Calculated properties

Calculations on the etch step (*O)3Si(OCH3) + HCl(g) → (*O)3SiCl + CH3OH(g) (HCl replacing OCH3) on α-cristobalite SiO2(101) with 4.9 single silanols per nm² (1.63 nm² cell) with transition-state theory on rev-vdW-DF2//r²SCAN+rVV10 (remark: r2SCAN+rVV10 missed its lab check on barriers) yield a log10(r/s⁻¹) for barrier crossing per vacant site from the gas at 1 Torr and 25 °C of -12.7, a log10(r/s⁻¹) for barrier crossing per vacant site from the gas at 1 Torr and 250 °C of -6.5, a log10(r/s⁻¹) for barrier crossing per vacant site from the gas at 1 Torr and 600 °C of -3.2, a log10 of the rate constant in s⁻¹ for reaction from the adsorbed state at 25 °C of -9.5, a log10 of the rate constant in s⁻¹ for reaction from the adsorbed state at 250 °C of -0.2 and a log10 of the rate constant in s⁻¹ for reaction from the adsorbed state at 600 °C of 4.7.